## (101)-oriented α-cristobalite SiO2 with a single-silanol surface concentration of 4.9 × 10¹⁴ cm⁻², C atom (in C10H25HfN2O; bonded to O and 3 C) of the adsorbed product of the step O-Hf(NEtMe)3* + tBuOH → O-Hf(NEtMe)2(OtBu)* + HNEtMe (earlier: Hf(NEtMe)4 binds at O-H and loses NEtMe as HNEtMe), surface coverage 0.61 nm⁻²
r2SCAN on r2SCAN+rVV10 geometries results
remark: the product may have lower forms
ground-state q_Bader(C): 0.56 e
Bader charge of C with the core hole (hole charge included): -0.54 e
number of electrons gained by the adsorbate on core-hole formation from Bader analysis, which overestimates the charge transfer: 0.09